Calculated properties

Formula	Case	Functional	C–Ge separation averaged over 4 neighbours of the defect's carbon atom (64-site supercell, single-k-point sampling) [Å]
diamond-cubic germanium	substitutional C, tetrahedral Td configuration in the 0 charge state, lattice fixed at experimental values	HSE06	2.104